Computed values

Task: estimate the r2SCAN+U result for MnNiAg2O4 (space group P2/m).
Answer: energy above hull 0.0 meV/atom and density 6.93 g/cm³